We ran r2SCAN with spin–orbit coupling on Y2CI2 (space group P-3m1) and found that its valence spin splitting is 0.00 meV, its valence spin splitting coefficient α is 0.00 eV Å, its conduction spin splitting is 0.00 meV and its conduction spin splitting coefficient α is 0.00 eV Å.

We ran r2SCAN meta-GGA on HfCoRh2 (space group P4/mmm) and found that its reflectance (450 nm) is 57 %, its reflectance (550 nm) is 52 %, its reflectance (633 nm) is 48 % and its reflectance (650 nm) is 48 %.

When Ba5Cr3O12F (space group P63) is calculated with r2SCAN+U, the magnetisation is 0.095 T.

When ScNb3S6 (space group P6322) is calculated with HSE06 hybrid DFT, the calculated band gap is 0.72 eV.

When V2Pt (space group Fmmm) is calculated with r2SCAN meta-GGA, the hydrostatic bulk modulus is 146 GPa.

We ran r2SCAN shifted to the HSE06 gap on PdInF6 (space group P-1) and found that its refractive index at long wavelengths is 1.70, its electronic permittivity is 2.88, its refractive index at 589 nm is 1.75, its birefringence at long wavelengths is 0.083, its birefringence at 589 nm is 0.095 and its onset of direct absorption at 1 per μm is 3.18 eV.

When Ca2MgPt2In3 (space group Cm) is calculated with r2SCAN meta-GGA, the permittivity at 633 nm (ε1) is -3.5 and the permittivity at 633 nm (ε2) is 13.

We ran r2SCAN+rVV10 on PbYb2Se4 (space group Pnma) and found that its mean Bader charge (Pb) is 1.04 e, its mean Bader charge (Yb) is 1.76 e and its mean Bader charge (Se) is -1.14 e.

We ran r2SCAN meta-GGA on YCu2O4 (space group I41/a) (remark: With all its spins parallel, the crystal lies 28 meV per spin above this order in r2SCAN, which is far more than in the model. So its spins don't follow the model, and none of these values can be relied on) and found that its magnon bandwidth is 32 meV.

We ran r2SCAN meta-GGA on Sr4Al6CrO16 (space group I-4m2) and found that its mean Bader basin volume (Sr) is 18.6 Å³, its mean Bader basin volume (Al) is 3.5 Å³, its mean Bader basin volume (Cr) is 7.6 Å³ and its mean Bader basin volume (O) is 19.6 Å³.

We ran r2SCAN+rVV10 on SnSbSe3 (space group R3m) (remark: metallic, and in good metals electrons carry most of the heat) and found that its bulk over shear modulus is 3.24, its longitudinal sound speed is 3.03 km/s, its transverse sound speed is 1.42 km/s, its mean sound speed is 1.59 km/s, its Debye temperature is 159 K and its minimum lattice thermal conductivity is 0.37 W/(m K).

When Ba8Sr (space group Cmcm) is calculated with r2SCAN meta-GGA, the mean Bader basin volume (Ba) is 61.0 Å³ and the mean Bader basin volume (Sr) is 82.0 Å³.

We ran r2SCAN+U on Mn2(SO4)(OH)2 (space group C2/c) and found that its hole mass (at 15° from the normal to the ab plane) is 2.9 m_e, its hole mass (along b) is 11 m_e and its hole mass (at 15° from a) is 40 m_e.

When Ba2Ag2Sn (space group C2/c) is calculated with r2SCAN meta-GGA, the bulk modulus is 37 GPa.

We ran r2SCAN meta-GGA on Zr5FeSb3 (space group P63/mcm) and found that its shear modulus is 68.5 GPa, its Young's modulus is 173 GPa, its Poisson ratio is 0.26, its density is 7.76 g/cm³, its hydrostatic bulk modulus is 120 GPa and its universal anisotropy index is 0.11.

When ThFe2Ge2 (space group I4/mmm) is calculated with r2SCAN meta-GGA, the field gradient Vzz (Th) is -12.3 ×10²¹ V/m², the field gradient's asymmetry (Th) is 0.55, the quadrupole coupling size (Th) is 926 MHz, the highest NQR line (Th) is 264 MHz, the field gradient Vzz (Fe) is -1.51 ×10²¹ V/m² and the field gradient's asymmetry (Fe) is 0.15.

We ran r2SCAN meta-GGA on the Mössbauer hyperfine parameters of 119Sn in BaCaPt2Sn4 (space group Amm2) and found that its mean isomer shift against CaSnO3 or SnO2 is 2.09 mm/s.

When KMgMnBr6 (space group P-31c) is calculated with r2SCAN+U+rVV10, the formation energy is -1.37 eV/atom.

We ran r2SCAN meta-GGA on Ra2EuUO6 (space group P21/c) and found that its mean Bader charge (Ra) is 1.61 e, its mean Bader charge (Eu) is 1.92 e, its mean Bader charge (U) is 2.80 e and its mean Bader charge (O) is -1.32 e.

When TiWB (space group Cmcm) is calculated with r2SCAN meta-GGA, the calculated band gap with spin-orbit coupling is 0.00 eV.

In the lab, Sr3AlSb3 (Cmce) shows a band gap of 0.7 eV. We ran r2SCAN+rVV10 on Sr3AlSb3 (space group Pnma) and found that its calculated least direct gap with spin-orbit coupling is 0.40 eV.

We ran r2SCAN meta-GGA on BaPt3P3 (space group Pm-3n) and found that its states at Fermi level with spin-orbit coupling is 0.60 per eV per atom.

When AgCu4F8 (space group C2/m) is calculated with r2SCAN+U, the mean Bader charge (Ag) is 0.82 e, the mean Bader charge (Cu) is 1.26 e and the mean Bader charge (F) is -0.73 e.

When AuAlSn (space group P4/nmm) is calculated with r2SCAN meta-GGA, the plasma frequency is 7.98 eV, the rms Fermi velocity is 12.7 ×10⁵ m/s, the resistivity times mean free path is 10.3 ×10⁻¹⁶ Ω m², the lowest plasma frequency is 5.86 eV, the highest plasma frequency is 8.85 eV and the resistivity times mean free path along best axis is 8.71 ×10⁻¹⁶ Ω m².